First-principles data

We ran r2SCAN on an O atom (bonded to 2 In and 2 Zn; 2.78 Å from the defect) at interstitial H (charge +1; as a hydroxyl; nearest metals Zn at 2.2 Å, In at 2.5 Å, In at 2.6 Å, Ga at 2.6 Å and In at 2.7 Å) in amorphous InGaZnO4 (remark: not checked against measurements; a learned potential made the glass; without the cell's charged background, about 0.2 eV higher per unit of positive charge; with the core hole its sign may differ) and found that its initial-state O 1s binding-energy shift (relative to its element's mean in the defect-free film) is -0.26 eV and its initial-state O 1s binding-energy shift (relative to the same atom without the defect) is 0.20 eV.